Within DD-RSH-CAM, AlNaO₂ (Pnma, No. 62) is found to have a theoretical minimum direct energy gap less the fundamental gap with the dielectric-dependent range-separated hybrid DD-RSH-CAM of 0.00 eV.